Task: estimate the DFT (r2SCAN) result for a dilute H solute in hexagonal WC.
Answer: C-site substitutional solution enthalpy of H 2.63 eV, C-site substitutional solution enthalpy of H at solute saturation 2.87 eV and misfit volume of substitutional hydrogen on the carbon sublattice 0.1 Å^3

Task: estimate the DFT (r2SCAN) result for a dilute H solute in rock-salt NbC.
Answer: C-site substitutional solution enthalpy of H 0.06 eV, C-site substitutional solution enthalpy of H at solute saturation 0.38 eV and misfit volume of substitutional hydrogen on the carbon sublattice -0.8 Å^3

Task: estimate the DFT (r2SCAN) result for a dilute H solute in Ti2NbC3 (space group Pnma).
Answer: C-site substitutional solution enthalpy of H -0.78 eV, C-site substitutional solution enthalpy of H at solute saturation -0.33 eV and misfit volume of substitutional hydrogen on the carbon sublattice 0.8 Å^3